Compound; Space group; System; Theory; Remark; Result
SiO2 on Si(001); -; "Si atom (bonded to 4 O at 1.57 to 1.77 Å; 2.5 Å from the defect's centre; 5.3 Å into the amorphous SiO2 from the interface) at a Si dangling bond (backed by three O) (charge +1; 3.4 Å into the amorphous SiO2 from the interface) in a stack"; HSE06 ΔSCF; "atoms' shifts narrowly missed their lab check; one small model of the interface; the frozen core made Si's shifts 12% too large in test molecules; includes this model's interface dipole"; core-level Si 2p binding-energy shift (relative to the mean line inside the Si without the defect) 6.00 eV
Si3N4 film on the GaN(1-100) substrate; -; "Si atom (bonded to 4 N at 1.69 to 1.76 Å; 4.6 Å into the amorphous Si3N4 from the interface) in a stack"; r2SCAN ΔSCF on HSE06 geometries; "atoms' shifts narrowly missed their lab check; one small model of the interface; the frozen core made Si's shifts 12% too large in test molecules"; core-level Si 2p binding-energy shift (relative to the mean line inside the amorphous Si3N4) -0.30 eV
sinoite (disilicon dinitride oxide); -; point defect V_N, charge -1, atom: Si with 1 O at 1.68 Å, 2 N at 1.84 to 1.93 Å and 2 Si at 2.45 to 2.46 Å, 1.2 Å from the defect; PBEsol ΔSCF on r2SCAN geometries; "such values missed their lab check; the frozen core may make Si's shifts 10 to 20% too large"; core-level Si 2p binding-energy shift (relative to the perfect crystal) -1.40 eV
Al-doped HfO2/SiO2 gate stack on Si(001); -; "Si atom (bonded to 4 O at 1.60 to 1.62 Å; 1.7 Å into the amorphous SiO2 from the Si/SiO2 interface at the channel's upper face) in a stack"; r2SCAN ΔSCF on HSE06 geometries; "atoms' shifts narrowly missed their lab check; one small model of the interface; the frozen core made Si's shifts 12% too large in test molecules; includes this model's interface dipole"; core-level Si 2p binding-energy shift (relative to the mean line inside the Si) 3.67 eV
alpha-quartz silicon(IV) oxide; P3_221, #154; point defect Se_O, charge 0, atom: Si with 3 O at 1.61 to 1.62 Å and 1 Se at 2.21 Å, 2.2 Å from the defect; PBEsol ΔSCF on r2SCAN geometries; "such values missed their lab check; the frozen core may make Si's shifts 10 to 20% too large"; core-level Si 2p binding-energy shift (relative to the perfect crystal) -0.47 eV
all-amorphous La2O3-on-SiO2 stack; -; "Si atom (bonded to 4 O at 1.59 to 1.63 Å; 2.1 Å into the amorphous SiO2 from the interface) in a stack"; r2SCAN ΔSCF on HSE06 geometries; "atoms' shifts narrowly missed their lab check; one small model of the interface; the frozen core made Si's shifts 12% too large in test molecules"; core-level Si 2p binding-energy shift (relative to the mean line inside the amorphous SiO2) -0.40 eV
Si(001)–Si4O5N2 interface; -; "Si atom (bonded to 3 Si at 2.38 to 2.40 Å; 3.7 Å from the defect's centre; 3.2 Å into the Si from the interface) at a Si vacancy (charge -2; 0.6 Å into the Si from the interface) in a stack"; HSE06 ΔSCF; "atoms' shifts narrowly missed their lab check; one small model of the interface; atoms move off their sites; the frozen core made Si's shifts 12% too large in test molecules; not converged with the cell's size"; core-level Si 2p binding-energy shift (relative to the same atom without the defect) -1.29 eV
diamond cubic Si; Fd-3m; interstitial H next to interstitial H, charge 0, atom: Si with 4 Si at 2.35 to 2.39 Å, 2.2 Å from the defect; r2SCAN ΔSCF; "such values missed their lab check; one k-point can split like atoms by about 0.3 eV; the frozen core may make Si's shifts 10 to 20% too large"; "core-level Si 2p binding-energy shift (relative to the perfect crystal) 0.05 eV; initial-state part of the Si 2p shift (relative to the perfect crystal) 0.07 eV; final-state (screening) part of the Si 2p shift (relative to the perfect crystal) -0.02 eV"
SiO2/Si0.75Ge0.25(110) strained to Si; -; "Si atom (bonded to 3 Si at 2.34 to 2.36 Å and 1 Ge at 2.39 Å; 8.7 Å into the Si0.75Ge0.25 from the interface) in a stack"; r2SCAN ΔSCF on HSE06 geometries; "atoms' shifts narrowly missed their lab check; one small model of the interface; the frozen core made Si's shifts 12% too large in test molecules"; core-level Si 2p binding-energy shift (relative to the mean line inside the Si0.75Ge0.25) 0.01 eV
beta-trisilicon tetranitride; -; (O_i–Si_N) defect complex, charge -3, on the N site with 3 Si at 1.73 to 1.74 Å, atom: Si with 4 Si at 2.22 to 2.48 Å, 1 O at 2.70 Å and 3 N at 2.78 to 2.88 Å, part of the defect; HSE06 ΔSCF on r2SCAN geometries; "such values missed their lab check; the frozen core may make Si's shifts 10 to 20% too large"; core-level Si 2p binding-energy shift (relative to the perfect crystal) -6.57 eV
zinc-blende Si0.5Ge0.5; F-43m, #216; point defect F_i, an ordered alloy, charge +1, atom: Si with 1 F at 1.69 Å and 3 Ge at 2.37 Å, 1.7 Å from the defect; HSE06 ΔSCF on r2SCAN geometries; "such values missed their lab check; metastable, as the same atoms form a lower defect; one k-point can split like atoms by about 0.3 eV; the frozen core may make Si's shifts 10 to 20% too large"; core-level Si 2p binding-energy shift (relative to the perfect crystal) 1.40 eV
SiO2 on the {0001} faces of 4H-SiC; -; "Si atom (bonded to 4 C at 1.81 to 1.92 Å; bonded to the added C; 3.0 Å into the 4H-SiC from the interface at the Si face (0001) of 4H-SiC) at interstitial C (charge -1; spin moment 1 μB; 3.1 Å into the 4H-SiC from the interface at the Si face (0001) of 4H-SiC) in a stack"; r2SCAN ΔSCF on HSE06 geometries; "atoms' shifts narrowly missed their lab check; one small model of the interface; the mean of any spin-split line; the frozen core made Si's shifts 12% too large in test molecules"; core-level Si 2p binding-energy shift (relative to the same atom without the defect) -0.64 eV